Calculated properties

Within DFT (r2SCAN), the Ti-C pair (Ti on Al's site and interstitial C) in RuAl (Pm-3m) (CsCl type structure, 108-site supercell, 3.39 Å apart, sharing 2 host neighbours, C beside 2 Al and 4 Ru) is found to have a change in relaxation volume upon pair formation of 0.0 Å^3, a largest displacement among the host lattice atoms of 0.44 angstrom, a q_Bader(Ti) of 1.47 e, a nearest Ti–Ru separation of 2.57 angstrom, an offset Δr(Ti) from the lattice site of 0.05 angstrom and a q_Bader(C) of -1.54 e.